With PBE, we obtain for AlHfRhV (F-43m) a mass per unit volume of 9.29 g/cc, a decomposition energy (negative if stable) of 67 meV/atom and an E_coh per atom of 5.80 eV/atom.